Calculated properties

We ran r²SCAN on KNiPS4 (space group P42/mnm) (+3% isotropic strain within the (001) plane) and found that its V/N is 27.5 Å³ per atom.

When MgInAlO4 (space group R3m) (at 6 gigapascals) is calculated with PBEsol, the V/N is 10.8 Å³ per atom.